Calculated properties

Formula, Symmetry, Method, Result
monoclinic As5Y6, C2/m, r2SCAN+rVV10, partial DOS of Y 4d states at EF per eV and Y atom 0.39; partial DOS of As 4s states at EF per eV and As atom 0.001; partial DOS of As 4p states at EF per eV and As atom 0.041
cubic MoRu2Zn, Fm-3m, DFT-r2SCAN, partial DOS of Mo 4d states at EF per eV and Mo atom 0.30; partial DOS of Ru 4d states at EF per eV and Ru atom 0.16; partial DOS of Zn 3d states at EF per eV and Zn atom 0.010
tetragonal BiPt12Sn3, P4/mmm, DFT-r2SCAN, partial DOS of Pt 5d states at EF per eV and Pt atom 0.26; partial DOS of Sn 5s states at EF per eV and Sn atom 0.013; partial DOS of Sn 5p states at EF per eV and Sn atom 0.14; partial DOS of Bi 6s states at EF per eV and Bi atom 0.095; partial DOS of Bi 6p states at EF per eV and Bi atom 0.40
rhombohedral CaHfSb2, R3m, r2SCAN+rVV10, partial DOS of Ca 3d states at EF per eV and Ca atom 0.15; partial DOS of Hf 5d states at EF per eV and Hf atom 0.39; partial DOS of Sb 5s states at EF per eV and Sb atom 0.002; partial DOS of Sb 5p states at EF per eV and Sb atom 0.16
Ti2PdAu2, C2/m, DFT-r2SCAN, partial DOS of Ti 3d states at EF per eV and Ti atom 0.89; partial DOS of Pd 4d states at EF per eV and Pd atom 0.12; partial DOS of Au 5d states at EF per eV and Au atom 0.061
monoclinic GaIn2Sr8, C2/m, DFT-r2SCAN, partial DOS of Sr 4d states at EF per eV and Sr atom 0.26; partial DOS of In 5s states at EF per eV and In atom 0.008; partial DOS of In 5p states at EF per eV and In atom 0.18; partial DOS of Ga 4s states at EF per eV and Ga atom 0.008; partial DOS of Ga 4p states at EF per eV and Ga atom 0.22
trigonal CGa4N3V8, P-3m1, DFT-r2SCAN, partial DOS of V 3d states at EF per eV and V atom 1.22; partial DOS of Ga 4s states at EF per eV and Ga atom 0.024; partial DOS of Ga 4p states at EF per eV and Ga atom 0.11; partial DOS of C 2p states at EF per eV and C atom 0.042; partial DOS of N 2p states at EF per eV and N atom 0.097
tetragonal AuGa3Sr2Zn4, P-4m2, DFT-r2SCAN, partial DOS of Sr 4d states at EF per eV and Sr atom 0.76; partial DOS of Au 5d states at EF per eV and Au atom 0.098; partial DOS of Zn 3d states at EF per eV and Zn atom 0.014; partial DOS of Ga 4s states at EF per eV and Ga atom 0.040; partial DOS of Ga 4p states at EF per eV and Ga atom 0.62
tetragonal Bi2MnRa, I4/mmm, r2SCAN+rVV10, partial DOS of Ra 6d states at EF per eV and Ra atom 0.26; partial DOS of Mn 3d states at EF per eV and Mn atom 0.011; partial DOS of Bi 6s states at EF per eV and Bi atom 0.003; partial DOS of Bi 6p states at EF per eV and Bi atom 0.17
MgAu8Al2, P-1, DFT-r2SCAN, partial DOS of Au 5d states at EF per eV and Au atom 0.057; partial DOS of Al 3p states at EF per eV and Al atom 0.30
orthorhombic CoPt, Cmcm, DFT-r2SCAN, partial DOS of Co 3d states at EF per eV and Co atom 0.74; partial DOS of Pt 5d states at EF per eV and Pt atom 0.29
hexagonal GaHfPt, P-62m, DFT-r2SCAN, partial DOS of Hf 5d states at EF per eV and Hf atom 0.28; partial DOS of Pt 5d states at EF per eV and Pt atom 0.092; partial DOS of Ga 4s states at EF per eV and Ga atom 0.011; partial DOS of Ga 4p states at EF per eV and Ga atom 0.096
tetragonal GaMn, I41/amd, DFT-r2SCAN, partial DOS of Mn 3d states at EF per eV and Mn atom 0.37; partial DOS of Ga 4s states at EF per eV and Ga atom 0.025; partial DOS of Ga 4p states at EF per eV and Ga atom 0.16
hexagonal Ba2IrO6, P63mc, DFT-r2SCAN, partial DOS of Ba 5d states at EF per eV and Ba atom 0.075; partial DOS of Ir 5d states at EF per eV and Ir atom 1.14; partial DOS of O 2p states at EF per eV and O atom 0.33
tetragonal B2CuRh5Zn2, P4/mbm, DFT-r2SCAN, partial DOS of Rh 4d states at EF per eV and Rh atom 0.53; partial DOS of Cu 3d states at EF per eV and Cu atom 0.31; partial DOS of Zn 3d states at EF per eV and Zn atom 0.007; partial DOS of B 2p states at EF per eV and B atom 0.12
tetragonal Ba2GeSn3Zn4, P-4m2, DFT-r2SCAN, partial DOS of Ba 5d states at EF per eV and Ba atom 0.21; partial DOS of Zn 3d states at EF per eV and Zn atom 0.011; partial DOS of Sn 5s states at EF per eV and Sn atom 0.027; partial DOS of Sn 5p states at EF per eV and Sn atom 0.42; partial DOS of Ge 4s states at EF per eV and Ge atom 0.069; partial DOS of Ge 4p states at EF per eV and Ge atom 0.50
La2RhGa2, C2/m, DFT-r2SCAN, partial DOS of La 5d states at EF per eV and La atom 0.74; partial DOS of La 4f states at EF per eV and La atom 0.10; partial DOS of Rh 4d states at EF per eV and Rh atom 0.40; partial DOS of Ga 4s states at EF per eV and Ga atom 0.039; partial DOS of Ga 4p states at EF per eV and Ga atom 0.60
rhombohedral Cr3Mn3Se8, R-3m, DFT-r2SCAN, partial DOS of Mn 3d states at EF per eV and Mn atom 0.19; partial DOS of Cr 3d states at EF per eV and Cr atom 0.067; partial DOS of Se 4p states at EF per eV and Se atom 0.20
monoclinic AuGa3Zr2, Cm, DFT-r2SCAN, partial DOS of Zr 4d states at EF per eV and Zr atom 0.81; partial DOS of Au 5d states at EF per eV and Au atom 0.11; partial DOS of Ga 4s states at EF per eV and Ga atom 0.021; partial DOS of Ga 4p states at EF per eV and Ga atom 0.15
tetragonal InRu2Ti, P4/mmm, DFT-r2SCAN, partial DOS of Ru 4d states at EF per eV and Ru atom 1.02; partial DOS of Ti 3d states at EF per eV and Ti atom 0.40; partial DOS of In 5s states at EF per eV and In atom 0.047; partial DOS of In 5p states at EF per eV and In atom 0.27
orthorhombic Al3Co2La5, Cmcm, DFT-r2SCAN, partial DOS of La 5d states at EF per eV and La atom 0.81; partial DOS of La 4f states at EF per eV and La atom 0.11; partial DOS of Co 3d states at EF per eV and Co atom 0.87; partial DOS of Al 3p states at EF per eV and Al atom 0.60
LaIr3Si2, Imma, DFT-r2SCAN, partial DOS of La 5d states at EF per eV and La atom 0.19; partial DOS of La 4f states at EF per eV and La atom 0.043; partial DOS of Ir 5d states at EF per eV and Ir atom 0.18; partial DOS of Si 3p states at EF per eV and Si atom 0.11
tetragonal AuHfNSc2, P4/mmm, DFT-r2SCAN, partial DOS of Sc 3d states at EF per eV and Sc atom 0.50; partial DOS of Hf 5d states at EF per eV and Hf atom 0.51; partial DOS of Au 5d states at EF per eV and Au atom 0.092; partial DOS of N 2p states at EF per eV and N atom 0.016
tetragonal Au4Sc5Zn, P4/mmm, DFT-r2SCAN, partial DOS of Sc 3d states at EF per eV and Sc atom 0.79; partial DOS of Au 5d states at EF per eV and Au atom 0.090; partial DOS of Zn 3d states at EF per eV and Zn atom 0.013
hexagonal Hf3NiSn2Zr3, P-62m, DFT-r2SCAN, partial DOS of Hf 5d states at EF per eV and Hf atom 0.76; partial DOS of Zr 4d states at EF per eV and Zr atom 1.03; partial DOS of Ni 3d states at EF per eV and Ni atom 0.40; partial DOS of Sn 5s states at EF per eV and Sn atom 0.009; partial DOS of Sn 5p states at EF per eV and Sn atom 0.20
cubic Fe2MnSb, Fm-3m, DFT-r2SCAN, partial DOS of Fe 3d states at EF per eV and Fe atom 0.96; partial DOS of Mn 3d states at EF per eV and Mn atom 0.33; partial DOS of Sb 5s states at EF per eV and Sb atom 0.011; partial DOS of Sb 5p states at EF per eV and Sb atom 0.14
orthorhombic CuNY2, Cmcm, DFT-r2SCAN, partial DOS of Y 4d states at EF per eV and Y atom 0.64; partial DOS of Cu 3d states at EF per eV and Cu atom 0.062; partial DOS of N 2p states at EF per eV and N atom 0.075
monoclinic CNTa4, C2/m, DFT-r2SCAN, partial DOS of Ta 5d states at EF per eV and Ta atom 0.52; partial DOS of C 2p states at EF per eV and C atom 0.060; partial DOS of N 2p states at EF per eV and N atom 0.069
Mg2Co2Sn, P4/mbm, DFT-r2SCAN, partial DOS of Co 3d states at EF per eV and Co atom 1.18; partial DOS of Sn 5s states at EF per eV and Sn atom 0.062; partial DOS of Sn 5p states at EF per eV and Sn atom 0.43
orthorhombic GaPd8Sn2, Immm, DFT-r2SCAN, partial DOS of Pd 4d states at EF per eV and Pd atom 0.25; partial DOS of Ga 4s states at EF per eV and Ga atom 0.060; partial DOS of Ga 4p states at EF per eV and Ga atom 0.34; partial DOS of Sn 5s states at EF per eV and Sn atom 0.063; partial DOS of Sn 5p states at EF per eV and Sn atom 0.46
MgGeP, P-3m1, DFT-r2SCAN, partial DOS of Ge 4s states at EF per eV and Ge atom 0.007; partial DOS of Ge 4p states at EF per eV and Ge atom 0.071; partial DOS of P 3p states at EF per eV and P atom 0.084
orthorhombic CuMgY, Cmcm, DFT-r2SCAN, partial DOS of Y 4d states at EF per eV and Y atom 1.15; partial DOS of Cu 3d states at EF per eV and Cu atom 0.090